Calculated properties

Experimentally, SrI2 (Pbca) has a refractive index of 2.05 (at 435 nm, Eu-doped). Within DFT-r2SCAN, hexagonal strontium iodide [No. 189] (on the lattice of BaI2) is found to have a lowest optical phonon at the zone centre (negative if imaginary) of -35.19 cm⁻¹, a mean electronic relative permittivity of 3.896, a long-wavelength refractive index (mean over directions) of 1.974 and a birefringence (extraordinary less ordinary index) of -0.020.
tetragonal CuNa<sub>2</sub>AsS<sub>4</sub> [No. 121] (on the lattice of Na2CuSbS4) was studied in HSEsol, where its lowest optical phonon at the zone centre (negative if imaginary) equals 71.79 cm⁻¹.
Within DFT (LDA), rock-salt scandium monoselenide [No. 225] (-1% biaxial strain in the (001) plane) is found to have a lowest optical phonon at the zone centre (negative if imaginary) of 251.5 cm⁻¹.
Within DFT (LDA), cubic Cu<sub>3</sub>Ti [No. 221] (remark: doubtful) is found to have a lowest optical phonon at the zone centre (negative if imaginary) of 128.6 cm⁻¹.
tetragonal ordered Hf<sub>0.75</sub>Zr<sub>0.25</sub>GeSb [No. 107] (at 4 GPa) was studied in PET-OMat-S (machine-learned potential), where its lowest optical phonon at the zone centre (negative if imaginary) equals 80.30 cm⁻¹.
monoclinic ordered SrNiRuSi<sub>1.5</sub>Ge<sub>0.5</sub> [No. 5] (-1.5% biaxial strain in the (001) plane) was studied in PET-OMat-S (machine-learned potential), where its lowest optical phonon at the zone centre (negative if imaginary) equals 108.7 cm⁻¹.
LaCoAs [I41md] (on the lattice of LaRhAs) was studied in DFT-r2SCAN, where its lowest optical phonon at the zone centre (negative if imaginary) equals 80.89 cm⁻¹.
orthorhombic HRhS<sub>2</sub> [No. 31] (+2% biaxial strain in the (010) plane, other dimensions held) was studied in BEEF-vdW, where its lowest optical phonon at the zone centre (negative if imaginary) equals 77.42 cm⁻¹.
Within vdW-DF3-opt1, L12 titanium trialuminide is found to have a lowest optical phonon at the zone centre (negative if imaginary) of 255.8 cm⁻¹.
tetragonal PbMg<sub>2</sub>SiP<sub>4</sub> [No. 82] was studied in PET-OMat-S (machine-learned potential), where its lowest optical phonon at the zone centre (negative if imaginary) equals 89.89 cm⁻¹.
When Si0.75Ge0.25 (alloy, amorphous) is measured, the thermal conductivity is 0.76 W/(m K) (298 K, cross-plane, sputtered film) and the thermal conductivity is 0.76 W/(m K) (298 K, sputtered film, out-of-plane). GeSi3 [P-4m2] (at 0.5 GPa) was studied in DFT-r2SCAN, where its lowest optical phonon at the zone centre (negative if imaginary) equals 128.1 cm⁻¹, its mean lattice thermal conductivity at 300 K equals 88.27 W/(m K), its lattice thermal conductivity across the c axis at 300 K equals 93.89 W/(m K) and its mean lattice thermal conductivity at 300 K with a single isotope of each element equals 98.95 W/(m K).
Within PET-OMAD-S (machine-learned potential), LuScIn4S8 [C2/m] (-3% biaxial strain in the (010) plane, other dimensions held) is found to have a lowest optical phonon at the zone centre (negative if imaginary) of 29.18 cm⁻¹.
rhombohedral CsAsS<sub>2</sub> [No. 166] was studied in vdW-DF-C09, where its lowest optical phonon at the zone centre (negative if imaginary) equals 45.12 cm⁻¹.
trigonal Hg<sub>5</sub>MgSe<sub>4</sub>Te<sub>2</sub> [No. 156] (+2% biaxial strain in the (0001) plane, other dimensions held) was studied in PET-MAD-S 1.6 (machine-learned potential), where its lowest optical phonon at the zone centre (negative if imaginary) equals 15.76 cm⁻¹.
tetragonal ordered Cs<sub>0.5</sub>Rb<sub>0.5</sub>BrF [No. 107] (at 4 GPa) was studied in r2SCAN+D3(BJ), where its lowest optical phonon at the zone centre (negative if imaginary) equals 26.49 cm⁻¹, its mean electronic relative permittivity equals 2.976, its long-wavelength refractive index (mean over directions) equals 1.725 and its birefringence (extraordinary less ordinary index) equals 0.411.
cubic AlCuNiZr [No. 216] (+1.5% biaxial strain in the (001) plane) was studied in DFT-HSE06, where its lowest optical phonon at the zone centre (negative if imaginary) equals 115.0 cm⁻¹.